According to DFT-HSE06, an O atom (bonded to 3 Si at 1.76 to 1.79 Å; 2.4 Å from the defect's centre; 1.3 Å into the amorphous SiO2 from the interface at the N face (000-1) of GaN) at an O vacancy (charge +2; 2.7 Å into the amorphous SiO2 from the interface at the N face (000-1) of GaN) in a stack of SiO2 on the polar faces of GaN (remark: one small model of the interface) has a q_IAO(O) in the ground state of -0.81 e.